Computed values

Crystal	Symmetry	Case	Method	Remark	Surface energy per unit area [J m⁻²]
Ge$_{2}$C	I$\bar{4}$m2	(100) surface, 3.5 Å film	PBEsol	-	1.09
Nb$_{10}$Ta	C2/m	(100) surface, 16.2 Å film	r2SCAN+SOC	doubtful: it includes the strain energy of another functional's geometry	2.39
CaLaCuGa	F-43m	(110) surface, 7.7 Å film	HSE12s	doubtful: it includes the strain energy of another functional's geometry	0.82
Ga$_{2}$Ti$_{6}$O	Fm$\bar{3}$m	(111) surface, 13.9 Å film	SG4	doubtful: it includes the strain energy of another functional's geometry	2.46
Zr2Co2Au	P4/mbm	(101) surface, 10.3 Å film	r2SCAN	-	1.92
Co$_{4}$RhTi$_{5}$	P4/mmm	(101) surface, 11.5 Å film	BEEF-vdW	doubtful: it includes the strain energy of another functional's geometry	2.45
MgSnBi2	I-42d	(110) surface, 9.5 Å film	MACE-MPA-0 (machine-learned potential)	-	0.24
Ni$_{2}$LaMgP$_{2}$	P$\bar{3}$m1	(11$\bar{2}$0) surface, 5.9 Å film	HSE06	doubtful: it includes the strain energy of another functional's geometry	1.37
Sc2V3O8	C2/m	(100) surface, 5.0 Å film	r2SCAN	-	1.68
CsAuF6	R-3m	(11-20) surface, 12.1 Å film	TM	doubtful: it includes the strain energy of another functional's geometry	0.11
Sn$_{4}$Co	P4/nbm	(100) surface, 6.2 Å film	LDA	doubtful: it includes the strain energy of another functional's geometry	0.55
PdAsS	P213	(001) surface, 5.9 Å film	r2SCAN+SOC	doubtful: it includes the strain energy of another functional's geometry	0.55
HfAu2Al	P63/mmc	(10-10) surface, 11.4 Å film	HISS	doubtful: it includes the strain energy of another functional's geometry	1.97
Ag2GeS2Se	Cmc21	(110) surface, 18.0 Å film	r2SCAN	-	0.29
V4Ru3Co	P4/mmm	(110) surface, 6.3 Å film	PBEsol	-	2.60
Ba6CaMg	I4/mmm	(100) surface, 6.4 Å film	PBEsol	-	0.36
BiSnSe$_{3}$	P2$_{1}$/m	(010) surface, 8.1 Å film	PET-OMat-S (machine-learned potential)	-	0.20
SnPb$_{4}$S$_{2}$Se$_{3}$	Cm	(010) surface, 8.5 Å film	r2SCAN+rVV10+SOC	doubtful: it includes the strain energy of another functional's geometry	0.36
AlCo$_{2}$Zr$_{2}$	P4/mbm	(100) surface, 3.4 Å film	SOGGA	doubtful: it includes the strain energy of another functional's geometry	2.20
NbHf$_{3}$CN$_{2}$	Imm2	(100) surface, 11.1 Å film	HSE06	doubtful: it includes the strain energy of another functional's geometry	1.68
V$_{8}$N	P4$_{2}$/mnm	(100) surface, 4.3 Å film	HSE06	doubtful: it includes the strain energy of another functional's geometry	3.02
SrSbS$_{2}$I	P2$_{1}$/m	(010) surface, 10.5 Å film	HSE06	doubtful: it includes the strain energy of another functional's geometry	0.14
K2AgAuS2	C2/m	(100) surface, 12.1 Å film	optB86b-vdW	doubtful: it includes the strain energy of another functional's geometry	0.48
SnGaCu$_{2}$La	P4/nmm	(100) surface, 10.9 Å film	SevenNet-0 (machine-learned potential)	doubtful: the cells may differ in a second way, such as a distortion that only some of them made, so their differences needn't come from the stated change	0.86
BiMnCuSe$_{3}$	P2$_{1}$/m	(001) surface, 16.5 Å film	r2SCAN+rVV10	not the ground state; doubtful: it includes the strain energy of another functional's geometry	0.65
BiInSc$_{4}$N$_{2}$	P$\bar{6}$m2	(11$\bar{2}$0) surface, 8.2 Å film	HSE06	doubtful: it includes the strain energy of another functional's geometry	1.22
AlGeO$_{3}$	P$\bar{3}$1m	(10$\bar{1}$0) surface, 16.8 Å film	PBEsol	-	1.39
Zn$_{2}$Rh$_{3}$Sb	P$\bar{3}$m1	(11$\bar{2}$0) surface, 8.7 Å film	r2SCAN+SOC	doubtful: it includes the strain energy of another functional's geometry	1.27
VSrO$_{3}$	P2$_{1}$/m	(010) surface, 4.0 Å film	PBEsol	-	0.59
V$_{2}$ScB$_{6}$	P6/mmm	(10$\bar{1}$0) surface, 18.1 Å film	HSE06	doubtful: it includes the strain energy of another functional's geometry	4.17
Zn$_{3}$CdS$_{3}$Se	Cm	(010) surface, 5.9 Å film	r2SCAN	-	0.46
Sn$_{2}$Pd$_{2}$La	C2/m	(100) surface, 8.4 Å film	PBEsol	-	1.17